r2SCAN+rVV10 run on erbium cobaltite perovskite (remark: 4f moments left out) finished: net spin moment = 0.00 μ_B/atom
r²SCAN run on TiHS [P-6m2] finished: net spin moment = 0.00 μ_B/atom